Simulation summary

| Formula | Space group | System | Method | Remark | N(E) within ~0.2 eV of E_F [states/eV per atom] |
|---|---|---|---|---|---|
| Ga2ZnPdLa | I-4m2 | (100) slab, film 4.3 angstroms in thickness | HSE12s | - | 0.618 |
| ZnAgAu2 | P4/mmm | (110) slab, film 8.3 angstroms in thickness | r²SCAN | doubtful | 0.292 |